Calculated properties

Compound & Method & Energy from the start [eV] \\
\hline
Si: the Si(001) surface with 2 F and 1 O added, structure 67b87b & PBEsol & -3.72 \\